## TlPbZrTaO6 [Pmn21], element: Zr
harmonic phonons in HSE06 (as a correction to r²SCAN's) results
lowest zone-center optical phonon frequency (HSE06, imaginary shown as negative): 26 cm-1
maximum HSE06 phonon frequency at Γ (no NAC): 856 cm-1
wavenumber of the softest cell-doubling phonon with the HSE06 hybrid functional (negative when imaginary): 18 cm-1
maximum phonon frequency (HSE06): 856 cm-1